compound & space group & theory & result \\
\hline
ZrCrAs2 & P-3m1 & r²SCAN & 4p-projected electron count per As site in the occupied bands 3.8; normalized first moment of the occupied As 4p projected density of states about E$_{F}$ -3.33 eV \\
SnYSi & Cmcm, no. 63 & r²SCAN & 3p-projected electron count per Si site in the occupied bands 2.9; normalized first moment of the occupied Si 3p projected density of states about E$_{F}$ -2.90 eV \\
Sn$_{2}$Ni$_{2}$ZrSc & R3m, no. 160 & r²SCAN & 3d-projected electron count per Sc site in the occupied bands 1.8; normalized first moment of the occupied Sc 3d projected density of states about E$_{F}$ -1.56 eV; 4d-projected electron count per Zr site in the occupied bands 3.0; normalized first moment of the occupied Zr 4d projected density of states about E$_{F}$ -1.79 eV; 3d-projected electron count per Ni site in the occupied bands 8.9; normalized first moment of the occupied Ni 3d projected density of states about E$_{F}$ -1.67 eV \\
In$_{9}$Au$_{4}$Y$_{11}$ & Cmmm, no. 65 & r²SCAN & 4d-projected electron count per Y site in the occupied bands 2.1; normalized first moment of the occupied Y 4d projected density of states about E$_{F}$ -2.27 eV; 5d-projected electron count per Au site in the occupied bands 9.5; normalized first moment of the occupied Au 5d projected density of states about E$_{F}$ -5.43 eV; 5s-projected electron count per In site in the occupied bands 1.2; normalized first moment of the occupied In 5s projected density of states about E$_{F}$ -5.86 eV \\
RhInBa$_{3}$O$_{6}$ & R-3c, no. 167 & r²SCAN & 4d-projected electron count per Rh site in the occupied bands 7.3; centre of gravity of the occupied Rh 4d states with respect to the top of the valence band -2.16 eV; 2p-projected electron count per O site in the occupied bands 5.1; centre of gravity of the occupied O 2p states with respect to the top of the valence band -2.90 eV \\
Au$_{4}$BaSb$_{4}$ & P4$_{2}$/n, no. 86 & r2SCAN+rVV10 & 5p-projected electron count per Sb site in the occupied bands 3.6; normalized first moment of the occupied Sb 5p projected density of states about E$_{F}$ -3.31 eV \\
SnCuPt$_{6}$ & Fm-3m, no. 225 & r²SCAN & 5d-projected electron count per Pt site in the occupied bands 9.0; normalized first moment of the occupied Pt 5d projected density of states about E$_{F}$ -3.31 eV; 3d-projected electron count per Cu site in the occupied bands 9.8; normalized first moment of the occupied Cu 3d projected density of states about E$_{F}$ -1.84 eV; 5s-projected electron count per Sn site in the occupied bands 1.4; normalized first moment of the occupied Sn 5s projected density of states about E$_{F}$ -8.03 eV \\
Ba2PdH6 & Cmce & r²SCAN & 5p-projected electron count per Ba site in the occupied bands 6.0; centre of gravity of the occupied Ba 5p states with respect to the top of the valence band -12.03 eV; 4d-projected electron count per Pd site in the occupied bands 9.3; centre of gravity of the occupied Pd 4d states with respect to the top of the valence band -2.45 eV; 1s-projected electron count per H site in the occupied bands 1.4; centre of gravity of the occupied H 1s states with respect to the top of the valence band -2.29 eV \\
Pt$_{2}$ZrHfLa$_{2}$ & Ibam, no. 72 & r²SCAN & 4d-projected electron count per Zr site in the occupied bands 3.0; normalized first moment of the occupied Zr 4d projected density of states about E$_{F}$ -2.36 eV; 5d-projected electron count per Pt site in the occupied bands 8.7; normalized first moment of the occupied Pt 5d projected density of states about E$_{F}$ -4.03 eV \\
SrNiPu2N4 & Cmcm & r²SCAN & 3d-projected electron count per Ni site in the occupied bands 8.5; normalized first moment of the occupied Ni 3d projected density of states about E$_{F}$ -2.45 eV; 6d-projected electron count per Pu site in the occupied bands 1.8; normalized first moment of the occupied Pu 6d projected density of states about E$_{F}$ -3.44 eV; 5f-projected electron count per Pu site in the occupied bands 5.0; normalized first moment of the occupied Pu 5f projected density of states about E$_{F}$ -1.58 eV \\
HfAg$_{3}$RbSe$_{4}$ & P-43m, no. 215 & r2SCAN+rVV10 & 4p-projected electron count per Rb site in the occupied bands 6.0; centre of gravity of the occupied Rb 4p states with respect to the top of the valence band -10.60 eV; 4d-projected electron count per Ag site in the occupied bands 9.8; centre of gravity of the occupied Ag 4d states with respect to the top of the valence band -3.31 eV; 5d-projected electron count per Hf site in the occupied bands 2.9; 4p-projected electron count per Se site in the occupied bands 4.8 \\
RhNiSr$_{2}$Ba$_{6}$ & Fm-3m, no. 225 & r²SCAN & 5p-projected electron count per Ba site in the occupied bands 6.0; normalized first moment of the occupied Ba 5p projected density of states about E$_{F}$ -14.10 eV; 3d-projected electron count per Ni site in the occupied bands 9.2; normalized first moment of the occupied Ni 3d projected density of states about E$_{F}$ -1.13 eV; 4d-projected electron count per Rh site in the occupied bands 9.1; normalized first moment of the occupied Rh 4d projected density of states about E$_{F}$ -1.69 eV \\